With LDA, we obtain for a (010)-oriented monoclinic ordered MgSe0.75Te0.25 surface (Cm, No. 8) (film thickness 10.7 Å) (remark: doubtful: it includes the strain energy of another functional's geometry) a specific surface energy of 0.6 J/m². With PBEsol, we obtain for a neutral O interstitial in CsYO2 (P63/mmc) (32-atom cell, from the pure elements) a formation enthalpy of 0.5 eV.